DFT results

dissociation of adsorbed HCHO into adsorbed HCO and H on Ir(111) at an EtCp precoverage of 1.9 nm⁻², supercell area of 1.61 nm² / harmonic transition-state theory on RPBE//rev-vdW-DF2 (remark: the saddle is mainly another motion than the bond's breaking) / log10 of the forward rate constant in s⁻¹ (200 °C) 11.5 / log10 of the forward rate constant in s⁻¹ (300 °C) 11.7 / log10 of the forward rate constant in s⁻¹ (400 °C) 11.9 / log10 of the backward rate constant in s⁻¹ (300 °C, per site at unit coverages) 1.4
the reaction Ru(chd)(CO)3* → Ru(cyclo[CH2CHCHCHCHCH])(CO)3* + H* on Ru(10-15) precovered with 1.2 chd per nm², 1.69 nm² cell, chd: 1,3-cyclohexadiene / harmonic transition-state theory on rev-vdW-DF2 (remark: this method missed its lab check on clean surfaces' barriers; an adsorbed state may be short-lived; no saddle, as the path falls straight to the products; may be too fast, as any rise to the separated fragments isn't counted) / log10 of the forward rate constant in s⁻¹ (200 °C) 13.0 / log10 of the forward rate constant in s⁻¹ (300 °C) 13.1 / log10 of the forward rate constant in s⁻¹ (400 °C) 13.1